DFT results

BiO6RuV2 in R3 / PBEsol (remark: not the ground state) / density of states within about 0.2 eV of the Fermi energy: 0.905 states/eV per atom / maximum atom-resolved spin moment: 1.203 μB
Cu2In in P6/mmm / PBE / density of states within about 0.2 eV of the Fermi energy: 0.253 states/eV per atom / avg. Fermi velocity vF: 10.35 10⁵ m/s
Mo2NbW2 in Fmmm / PBEsol / density of states within about 0.2 eV of the Fermi energy: 0.493 states/eV per atom
MoNbSe2Te2 in P3m1 / r2SCAN+D3(BJ) / density of states within about 0.2 eV of the Fermi energy: 0.525 states/eV per atom
Hg3SeTe2 in C222, with the lattice vectors of Cd3SeTe2 / PBE / density of states within about 0.2 eV of the Fermi energy: 0.039 states/eV per atom
N2NbTa in Pmm2 / WC / density of states within about 0.2 eV of the Fermi energy: 0.067 states/eV per atom
Ge2Si2TaTi3 in Pmmm, biaxial ε∥ = -1.5%, (100) plane / PBE (remark: doubtful: the average over energy may be far from the value at the Fermi level itself, and can even change the other way) / density of states within about 0.2 eV of the Fermi energy: 0.601 states/eV per atom
O4TaW in Cmmm / revPBE / density of states within about 0.2 eV of the Fermi energy: 0.513 states/eV per atom
C2SiTa in P6_3mc / PBE+SOC / density of states within about 0.2 eV of the Fermi energy: 0.343 states/eV per atom
CeCsO2 in P4/mmm, under uniaxial strain of -1% in the [001] direction / PBE (remark: doubtful) / density of states within about 0.2 eV of the Fermi energy: 0.867 states/eV per atom / electron spin polarization in an energy window around EF: 82.62 %
Au2MgSe4Sn in C2/m / PBE / density of states within about 0.2 eV of the Fermi energy: 0.360 states/eV per atom
As2TaW in Pmm2, biaxial ε∥ = -3.6%, (100) plane / PBEsol / density of states within about 0.2 eV of the Fermi energy: 0.386 states/eV per atom / avg. Fermi velocity vF: 4.334 10⁵ m/s / energy difference ΔE with respect to the unstrained lattice: 52.20 meV per atom / mean in-plane stress (negative in compression): -13.89 GPa
Ge2SiZr in P-4m2 / PBEsol / density of states within about 0.2 eV of the Fermi energy: 0.663 states/eV per atom / avg. Fermi velocity vF: 2.836 10⁵ m/s
AlInNSb in P3m1 / PBEsol / density of states within about 0.2 eV of the Fermi energy: 0.240 states/eV per atom
fluorite-type CoSi2 in Fm-3m / RPBE / density of states within about 0.2 eV of the Fermi energy: 0.361 states/eV per atom / avg. Fermi velocity vF: 7.190 10⁵ m/s
rock-salt HfN in Fm-3m / LDA / density of states within about 0.2 eV of the Fermi energy: 0.301 states/eV per atom / avg. Fermi velocity vF: 11.00 10⁵ m/s